Computed values

the reaction Mo((CH3)3CN)(NH2)* → Mo((CH3)3CN)(NH)* + H* on Mo/N-terminated β-Mo2N(001) was studied in r²SCAN+rVV10//rev-vdW-DF2 (remark: the same calculation in rev-vdW-DF2 missed its lab check; the program warned about an electronic state), where its barrier height from the adsorbed reactant to the transition state equals 1.21 eV. Within RPBE//rev-vdW-DF2, loss of one H atom from adsorbed CH3CH to the surface, forming CH2CH* and H*, on Si-terminated Mo5Si3(110) is found to have a barrier height from the adsorbed reactant to the transition state of 1.11 eV. the dissociation of CH3Cl* into CH3* and Cl* on the Si-terminated TiSi(210) surface (lattice parameters b < c < a) was studied in optB88-vdW//rev-vdW-DF2 (remark: the same calculation in rev-vdW-DF2 missed its lab check), where its barrier height from the adsorbed reactant to the transition state equals 0.93 eV and its transition-state level on the energy profile, with the gas-phase reactant as zero equals 0.16 eV. Mo(CH2CHCH2)(CO)(ads) → Mo(CH2CHCH2)(ads) + CO(ads) on Mo(110) was studied in RPBE//rev-vdW-DF2, where its barrier height from the adsorbed reactant to the transition state equals 0.95 eV. Within RPBE//rev-vdW-DF2, the reaction CNH* → NH* + C* on Al-terminated Al3Ti(110) is found to have a barrier height from the adsorbed reactant to the transition state of 0.66 eV. the reaction CHNH2* → CHNH* + H* on Ru/Si-terminated CsCl-type RuSi(110) was studied in rev-vdW-DF2 (remark: this method missed its lab check), where its barrier height from the adsorbed reactant to the transition state equals 1.15 eV. the reaction cyclo[CCHCH(O)CHCH]* → CHCH(O)CHCHC* on W(110) was studied in RPBE//rev-vdW-DF2, where its barrier height from the adsorbed reactant to the transition state equals 0.44 eV. Within optB88-vdW//rev-vdW-DF2, the reaction Rh(acac)3* → Rh(CH3C(O)CHC(CH2)O)(acac)2* + H* on Rh(111) precovered with 10.2 Si per nm² (1.57 nm² cell, acac: acetylacetonate) (remark: the same calculation in rev-vdW-DF2 missed its lab check on clean surfaces' barriers; the barrier may be too high, as the path starts above the reactants' lowest state; the surface itself rearranges) is found to have a barrier height from the adsorbed reactant to the transition state of 1.11 eV, a transition-state level on the energy profile, with the gas-phase reactant as zero of -1.03 eV and a coverage-induced shift of the transition-state energy from its clean-surface value, both relative to the gas phase of 0.99 eV. Within optB88-vdW//rev-vdW-DF2, SiH(CH3)3(ads) → SiH(CH3)2(ads) + CH3(ads) on Ru(0001) (remark: the same calculation in rev-vdW-DF2 missed its lab check; it probably has a faster way to split) is found to have a barrier height from the adsorbed reactant to the transition state of 1.02 eV and a transition-state level on the energy profile, with the gas-phase reactant as zero of 0.51 eV. Within optB88-vdW//rev-vdW-DF2, the reaction SiCl2CH3* → CH3* + SiCl2* on Si-terminated C49-TiSi2(021) (axes a < c < b) (remark: the same calculation in rev-vdW-DF2 missed its lab check) is found to have a barrier height from the adsorbed reactant to the transition state of 1.36 eV. Within rev-vdW-DF2, Ni(PF3)4* → Ni(PF3)3* + PF3* on Ni/Si-terminated NiSi(111) (remark: this method missed its lab check) is found to have a barrier height from the adsorbed reactant to the transition state of 0.93 eV and a transition-state level on the energy profile, with the gas-phase reactant as zero of 0.40 eV. Within rev-vdW-DF2, the reaction Al(dmap)Cl2* → AlCl2* + dmap* on Al-terminated θ-CuAl2(001) (dmap: 1-dimethylamino-2-propoxide) (remark: this method missed its lab check) is found to have a barrier height from the adsorbed reactant to the transition state of 1.73 eV and a transition-state level on the energy profile, with the gas-phase reactant as zero of -0.12 eV. Within RPBE//rev-vdW-DF2, CHCHCH(ads) → C2H2(ads) + CH(ads) on NiSi2(111) with Si termination is found to have a barrier height from the adsorbed reactant to the transition state of 2.52 eV. Within optB88-vdW//rev-vdW-DF2, the reaction cyclo[CH(SiCl2)CHCHCHCH]* → (Cp)* + SiCl2* on Si-terminated MnP-type RhSi(011) (axes b < a < c) (remark: the same calculation in rev-vdW-DF2 missed its lab check) is found to have a barrier height from the adsorbed reactant to the transition state of 0.94 eV. Within RPBE//rev-vdW-DF2, the reaction CH2CCHCCH2* → CH2CCHCCH* + H* on Al/Rh-terminated RhAl(110) (remark: the barrier may be far too high, as the path may not begin at the reactant's lowest pose) is found to have a barrier height from the adsorbed reactant to the transition state of 0.84 eV. Within RPBE//rev-vdW-DF2, the reaction SiI2CH2CHCH2* → SiICH2CHCH2* + I* on Ni-terminated δ-Ni2Si(100) (axes b < a < c) is found to have a barrier height from the adsorbed reactant to the transition state of 0.02 eV. Within optB88-vdW//rev-vdW-DF2, the reaction Ir(acac)3* → Ir(CH3C(O)CC(CH3)O)(acac)2* + H* on Ir(111) precovered with 15.5 Si per nm² (1.61 nm² cell, acac: acetylacetonate) (remark: the same calculation in rev-vdW-DF2 missed its lab check on clean surfaces' barriers) is found to have a barrier height from the adsorbed reactant to the transition state of 0.61 eV and a transition-state level on the energy profile, with the gas-phase reactant as zero of -0.27 eV. the reaction Ta(N(CH3)2)2(NH2)* → Ta(HN(CH3)2)(N(CH3)2)(NH)* on N-terminated ε-TaN(10-11) was studied in optB88-vdW//rev-vdW-DF2 (remark: the same calculation in rev-vdW-DF2 missed its lab check), where its barrier height from the adsorbed reactant to the transition state equals 1.17 eV. I loss from MoOI* to give MoO* and I* on the Si-terminated (10-11) facet of hexagonal-phase MoSi2 was studied in rev-vdW-DF2 (remark: this method missed its lab check), where its barrier height from the adsorbed reactant to the transition state equals 0.84 eV. the reaction Ir(CH3)F5* → IrF5* + CH3* on Al/Ir-terminated IrAl(110) was studied in r²SCAN+rVV10//rev-vdW-DF2 (remark: the same calculation in rev-vdW-DF2 missed its lab check; only an estimate, as no saddle converged), where its barrier height from the adsorbed reactant to the transition state equals 1.28 eV. Within r²SCAN+rVV10//rev-vdW-DF2, the dissociation of cyclo[CCCH2CHCHCHCHCH]* into cyclo[CCCHCHCHCHCHCH]* and H* on the Si-terminated IrSi(011) surface (axes b < a < c) (remark: the same calculation in rev-vdW-DF2 missed its lab check; the barrier may be far too high, as the path may not begin at the reactant's lowest pose) is found to have a barrier height from the adsorbed reactant to the transition state of 1.50 eV. the reaction CHNC(CH3)NC* → CNC(CH3)NC* + H* on Co/Si-terminated CoSi(100) was studied in RPBE//rev-vdW-DF2, where its barrier height from the adsorbed reactant to the transition state equals 0.52 eV. the reaction Ti(N(CH3)2)2Cp(NH)* → Ti(N(CH3)2)2CpN* + H* on N/Ti-terminated TiN(100) was studied in RPBE//rev-vdW-DF2, where its barrier height from the adsorbed reactant to the transition state equals 1.12 eV. the reaction Al(CH3CH(CH2)CH3)3I* → Al(CH3CH(CH2)CH3)2I* + CH3CH(CH2)CH3* on Al/Sc-terminated Al3Sc(111) was studied in rev-vdW-DF2 (remark: this method missed its lab check; an adsorbate has partly split), where its barrier height from the adsorbed reactant to the transition state equals 0.50 eV. Within optB88-vdW//rev-vdW-DF2, Al–Me-amd bond scission in Al(Me-amd)Cl2* to AlCl2* + Me-amd* on the Al/Ni-terminated NiAl(110) slab (Me-amd: N,N'-dimethylacetamidinate) (remark: the same calculation in rev-vdW-DF2 missed its lab check; the top lies below the separated reactants or products) is found to have a barrier height from the adsorbed reactant to the transition state of 0.42 eV and a transition-state level on the energy profile, with the gas-phase reactant as zero of -1.24 eV. loss of one H atom from adsorbed CH3CHO to the surface, forming CH3CO* and H*, on Si-terminated CoSi2(111) was studied in r²SCAN+rVV10//rev-vdW-DF2 (remark: the same calculation in rev-vdW-DF2 missed its lab check), where its barrier height from the adsorbed reactant to the transition state equals 0.62 eV and its transition-state level on the energy profile, with the gas-phase reactant as zero equals -0.67 eV. the reaction Al(CH3CH(CH2)CH3)(iPr-amd)* → Al(iPr-amd)* + CH3CH(CH2)CH3* on Al/Co-terminated CoAl(110) (iPr-amd: N,N'-diisopropylacetamidinate) was studied in optB88-vdW//rev-vdW-DF2 (remark: the same calculation in rev-vdW-DF2 missed its lab check), where its barrier height from the adsorbed reactant to the transition state equals 0.23 eV.